Simulation summary

Task: estimate the r2SCAN+rVV10 result for Ba2In3Bi2 (C2/m).
Answer: formation energy -0.63 eV/atom

Q: What does r2SCAN+rVV10 give for CuH8C10O4F6 (P-1)?
A: The formation energy is -0.78 eV/atom.

Task: estimate the r2SCAN+rVV10 result for F2HgN2 (C2/m).
Answer: formation energy -0.94 eV/atom

Task: estimate the r2SCAN result for MnZn3Zr4 (P4/mmm).
Answer: formation energy -0.23 eV/atom

Task: estimate the r2SCAN result for Gd3Pt (Pnma).
Answer: formation energy -0.69 eV/atom

Q: What does r2SCAN give for AlCo3La3 (Cmcm)?
A: The formation energy is -0.11 eV/atom.

Task: estimate the r2SCAN result for Y2Sc3Pt2 (C2/m).
Answer: formation energy -0.84 eV/atom

Q: What does r2SCAN give for Be13Ho (Fm-3c)?
A: The formation energy is -0.20 eV/atom.